Q: What does PBEsol ΔSCF on r2SCAN+rVV10 geometries give for a Ru atom (bonded to 4 O, and to 2 O of the surface) of intact adsorbed RuO4 on clean surface of InGaZnO4 in the amorphous phase (adsorbed at a surface density of 0.86 × 10¹⁴ per cm²) (remark: its lab check passed, but had no case like this; one small patch, and a learned potential made the glass; its calibration, in a metal, may not carry over; less sure, as electrons probably drifted into a level that the hole pulls down; functionals disagree widely; less sure for a transition metal in a compound)?
A: The core-level Ru 3d5/2 binding energy (from the vacuum level of the adsorbate-free surface, calibrated to one measured line) is 292.13 eV.

Q: What does PBE0-D3(BJ)//ωB97X-D3(BJ) give for the gas-phase dissociative electron attachment e⁻ + RhH(PF3)2 → RhH(PF3)⁻ + PF3 (remark: not checked against measurements)?
A: The thermochemical threshold energy at 0 K is 0.17 eV.

Q: What does B2GP-PLYP-D3(BJ)//ωB97X-D3(BJ) give for gaseous Sb(NMe2) (name: (dimethylamido)antimony) (remark: not checked against measurements; a ground state's spin is unsure; spin-contaminated)?
A: The vertical ionization energy is 7.02 eV and the adiabatic ionization energy is 6.86 eV.

Q: What does r2SCAN+rVV10 give for a single silver atom on the (111) face of copper (adsorbed without reacting with the surface) (remark: this method missed its lab check)?
A: The binding energy against the free atom (positive if bound) is 2.73 eV.